Simulation summary

crystal	symmetry	case	theory	remark	result
N occupying the oxygen site in a-InGaZnO4 cooled from the melt at 3 K/ps	-	charge -1, as a nitride ion, with N bonded to Ga at 1.84 Å, Zn at 1.92 Å, Zn at 2.01 Å, In at 2.14 Å	r2SCAN	a learned potential made the glass	highest harmonic frequency from a partial Hessian of the defect atoms only 708 cm⁻¹; Bader effective charge of that N -1.55 e
BAs	F-43m	slip by 1/6[11-2] on (111), in the glide set, under 3% tensile strain along the plane's normal, counting the work against that constant stress	r2SCAN	not checked against measurements	unstable SFE with out-of-plane relaxation only 2314 mJ/m²; fraction of the full slip at which the generalized stacking fault energy peaks, relaxed only along the normal 0.5; peak restoring shear stress from the GSFE curve, normal-only relaxation 40.62 GPa; generalised stacking fault energy at complete slip, with relaxation restricted to the normal direction 16.1 mJ/m²